Calculated properties

hexagonal boron nitride, substitutional Si impurity at the B site (Si$_{B}$), at the measured lattice, charge 0, spin 1/2, about C3v symmetry, nucleus: B with 3 N at 1.44 to 1.45 Å, 4.4 Å from the atom with the most spin, mean of 3 alike by r2SCAN on HSE06 geometries -> nuclear quadrupole coupling constant of ¹¹B 3.74 MHz, spin-up minus spin-down electron count in the atom's Voronoi cell 0.001 electrons